DFT results

| formula | case | functional | remark | result |
|---|---|---|---|---|
| SiO adspecies on the Al termination of CuAl2(001) (theta phase) | - | optB88-vdW//rev-vdW-DF2 | the same calculation in rev-vdW-DF2 missed its lab check | adsorption energy (negative if bound) -2.63 eV; formation energy (against H2O(g), SiH4(g) and H2(g)) -1.41 eV |
| XeF2 adsorbed on hydroxylated anatase TiO2(001), with 4.7 terminal OH per nm² | coverage 0.78 per nm², intact | rev-vdW-DF2//r2SCAN+rVV10 | not checked against measurements; the real surface's reconstruction is left out; at best metastable, as a reacted form is lower in r2SCAN+rVV10 | adsorption energy (negative if bound) -0.42 eV |